## tetragonal (P42/nmc) ZrO2 with Ga on 6.25% of the cation sites and V on 6.25% of the cation sites, stress-free, one quasi-random Zr28Ga2V2O64 cell
r²SCAN results
remark: not checked against measurements; the tetragonal cell is distorted, and is tetragonal only on average
one third of the trace of the optical dielectric tensor: 5.06

## bare (0001)-oriented cobalt surface, O atom (bonded to 3 Co of the surface) of adsorbed atomic O, 1.19 nm⁻² coverage
PBEsol ΔSCF on r2SCAN+rVV10 geometries results
E$_{B}$(O 1s) (E$_{F}$ = 0, calibrated to one experimental line): 529.76 eV

## SOCl$_{2}$ on clean Rh(111), coverage 1.01 per nm², reacted: split into SO (on Rh) and 2 × Cl (on Rh), 2 S-Cl bonds opened
vdW-DF2 results
remark: the same calculation in r2SCAN+rVV10 missed its lab check; other products may be lower
reactive adsorption energy from the gas (negative if exothermic): -4.23 eV

## gas-phase ion-pair formation e⁻ + AlCl3(SMe2) → AlCl3⁻ + Me2S⁺ + e⁻
B2GP-PLYP-D3(BJ)//ωB97X-D3(BJ) results
remark: not checked against measurements
thermodynamic threshold energy at 0 K: 8.51 eV

## reaction Ru(hfac)(CO)* → Ru(hfac)* + CO* on Ru(0001), hfac: hexafluoroacetylacetonate
optB88-vdW//rev-vdW-DF2 results
remark: this method puts whole depositions too far uphill
reaction energy with each species adsorbed separately: 0.05 eV

## reduced-density amorphous InGaZnO$_{4}$ (ρ = 4.75 g cm⁻³), O atom (bonded to 1 In, 1 Ga and 1 Zn; to 2 In, 1 Ga and 1 Zn without the defect; 3.72 Å from the defect) at an O vacancy (charge +2; the missing O was bonded to 1 In and 2 Ga; nearest metals Ga at 1.9 Å, Ga at 2.0 Å, In at 2.4 Å, Ga at 3.3 Å and Ga at 3.5 Å)
r²SCAN results
remark: such values missed their lab check; a learned potential made the glass
¹⁷O quadrupolar coupling constant C_Q: 4.18 MHz
EFG asymmetry parameter η: 0.61

## gas-phase electron–PH$_{2}$(OH) collision process yielding the PH(OH)⁺ fragment ion, a neutral H atom and 2 free electrons
PBE0-D3(BJ)//ωB97X-D3(BJ) results
remark: not checked against measurements
thermodynamic threshold energy at 0 K: 11.57 eV

## the gas-phase dissociation SiF2ClI → SiFClI + F
ωB97M-V//ωB97X-D3(BJ) results
remark: not checked against measurements
0 K bond dissociation energy: 6.62 eV

## Cu3SbSe4 [I-42m], r2SCAN structure
LAK + Boltzmann transport with a constant mean free path results
remark: not checked against measurements
orbital magnetoresistance with the field perpendicular to the current (three-axis average, field × mean free path = 100 T nm): 2.4 %
orbital magnetoresistance with the field perpendicular to the current (three-axis average, field × mean free path = 1000 T nm): 84 %
longitudinal orbital magnetoresistance Δρ/ρ at Bℓ = 100 T nm, averaged over three axes: 1.9 %
longitudinal orbital magnetoresistance Δρ/ρ at Bℓ = 1000 T nm, averaged over three axes: 26 %

## diamond cubic silicon, Ta interstitial ($\mathrm{Ta_{i}}$), charge 0, spin 1/2, about C3v symmetry, nucleus: Si with 4 Si at 2.32 to 2.35 Å, 4.84 Å from the atom with the most spin
PBEsol on HSE06 geometries results
remark: sensitive to the k-mesh; the isotropic part lacks core polarization
²⁹Si a$_{iso}$: -38.9 MHz
b(²⁹Si) (A∥ = a + 2b): -3.87 MHz

## initial complex formed by AlH(CH$_{3}$)$_{2}$ and Si$_{2}$Cl$_{6}$ en route to Al(SiCl$_{3}$)(CH$_{3}$)$_{2}$ and SiHCl$_{3}$ via gas-phase silylation, spin multiplicity 1
ωB97X-D3(BJ) results
r_Al–H (bond cleaved in the reaction): 1.62 Å
Mayer bond order (MBO) of the Al–H bond cleaved during the reaction: 0.73
scissile Si–Si bond distance: 2.32 Å
Mayer bond order of the silicon–silicon bond that breaks during the reaction: 0.91
r(Al–Si) for the bond made in the reaction: 3.25 Å
Mayer bond order for the aluminum–silicon bond established in the course of the reaction: 0.06

## decomposition of CHCHCHCHC* into CCHCHCHC* and H* over Ni/Si-terminated NiSi(010) (lattice constants ordered b < a < c)
rev-vdW-DF2 results
length of the breaking C-H bond in the transition state: 1.80 Å
abs(ν$_{imag}$) at the TS, rigid slab: 895 cm-1
Q$_{ads}$^TS (Bader, net): -2.79 e
ZPE difference between transition state and initial state: -0.18 eV

## β-Si$_{3}$N$_{4}$(0001) with 6.0 NH$_{2}$ per nm² and 6.0 NH per nm², after exchanging 4.0 NH$_{2}$ per nm² for Cl, surface unit cell of 1.50 nm²
r2SCAN+rVV10 results
q_Cl from Bader charge analysis, averaged over added Cl with 1 Si in the first coordination shell: -0.80 e
mean length of the Cl-Si bonds formed by added Cl with Si coordination number 1: 2.084 Å

## α-cristobalite SiO$_{2}$(101) surface with 4.9 single silanols/nm², etch step (*O)3SiF + SF4(g) → (*O)2SiF2 + *OSF3 (SF4 breaking the Si-O back bond), 1.63 nm² supercell
rev-vdW-DF2//r2SCAN+rVV10 results
remark: r2SCAN+rVV10 missed its lab check on barriers
barrier height ΔE‡ above the adsorbed pre-reaction complex: 1.33 eV
E(TS) − E(separated reactants): 0.81 eV
reverse barrier: 0.16 eV

## the reaction CHCHCHCC* + O* → CCHCHCC* + OH* on Mo(111)
rev-vdW-DF2 results
remark: this method missed its lab check
activation barrier with respect to the separately adsorbed reactants: 0.88 eV

## gas-phase reaction ReO3(OH) → ReO3 + OH
ωB97M-V//PBE0-D3(BJ) results
remark: not checked against measurements
enthalpy of bond dissociation at 298 K: 431.6 kJ/mol
Gibbs free energy of reaction at 298 K and 1 bar: 386 kJ/mol
Gibbs free energy of reaction at 500 K and 1 bar: 356 kJ/mol
Gibbs free energy of reaction at 700 K and 1 bar: 326 kJ/mol

## CH3CH(CH3)CH3 adsorbed on Al-terminated Al3Ti(110)
rev-vdW-DF2 results
remark: this method missed its lab check on binding energies
ΔG$_{ads}$ (harmonic approximation, 200 °C, 10 Pa): 0.75 eV
ΔG$_{ads}$ (harmonic approximation, 300 °C, 10 Pa): 0.96 eV
ΔG$_{ads}$ (harmonic approximation, 400 °C, 10 Pa): 1.18 eV

## HZO (HfZrO$_{4}$) [Pc, monoclinic], H–H defect pair ($\mathrm{H_{i}}$–$\mathrm{H_{i}}$), polar orthorhombic phase, Hf and Zr in alternate (001) planes, charge 0, C1 symmetry, atom: one of the defect's two H, with 1 H, 1 Zr and 2 Hf as neighbours
r²SCAN results
largest principal self-force constant with all other atoms frozen: 33.5 eV/Å²
on-site IFC (intermediate axis, other atoms fixed): 3.18 eV/Å²
on-site force constant along the softest direction (all other atoms fixed): 1.23 eV/Å²
ΔZPE (H − D, harmonic approximation): 71 meV

## wurtzite AlN co-doped with Zn (8.33% of cation sites) and Ti (8.33% of cation sites), (0001) thin film under +3% biaxial strain, one quasirandom Al$_{40}$Zn$_{4}$Ti$_{4}$N$_{48}$ supercell, monodomain state
r²SCAN results
remark: not checked against measurements
e33: 2.45 C/m2
e31: -0.36 C/m2
e15: -0.06 C/m2
e31,f piezoelectric coefficient of a substrate-clamped film: -1.45 C/m2

## reaction Ti(CH3CH(CH3)O)4* + H* → Ti(CH3CH(CH3)O)3* + CH3CH(CH3)OH* on N/Ti-terminated TiN(100)
RPBE//rev-vdW-DF2 results
remark: this method puts whole depositions too far uphill
reaction energy with each species adsorbed separately: 0.41 eV

## gas-phase dissociation SiEt(NMe2)2 → Si(NMe2)2 + C2H5
r2SCAN-D4//ωB97X-D3(BJ) results
remark: not checked against measurements
0 K bond dissociation energy: 1.61 eV

## wurtzite-type ZnO with strontium substituted on 25% of the cation sites, no applied stress, one SQS realization with cell contents Zn$_{36}$Sr$_{12}$O$_{48}$
GGA-PBEsol results
remark: not checked against measurements
ε$_{11}$^S (static, ⊥ c): 10.26
c-axis static dielectric constant, strain-clamped: 11.83

## zinc blende cadmium sulfide, Sb-on-S substitution ($\mathrm{Sb_{S}}$), chemical potentials referenced to the elemental phases
HSE results
remark: an unsure finite-size correction; not checked against measurements
energy of formation for net charge +5 with the electron chemical potential at the VBM: 1.01 eV

## B2 PdCu [Pm-3m]
GGA-PBEsol results
remark: not checked against measurements
ρ₀λ figure of merit in the constant-mean-free-path approximation: 8.64 ×10⁻¹⁶ Ω m²